Within SG4, the Nb-Rh compound NbRh₂ [Fd-3m] is found to have a ν_H of 0.308, an aggregate compressional wave velocity V_P of 6.195 km/s, a S-wave velocity of the polycrystalline material of 3.263 km/s and a θ_D from elastic constants of 438.8 K.
NaLa₂CsTe₄ (sodium lanthanum cesium telluride) [P2/m] was studied in r²SCAN, where its volume equals 40.7 A^3/atom.
Within PBEsol, Li₂BaTe₂ (lithium barium telluride) [P-3m1] is found to have a static k value of 10.4.
Within MS2, WC-type HfS (biaxial ε_∥ = +2.4%, (11-20) plane) is found to have a volume of 17.4 A^3/atom.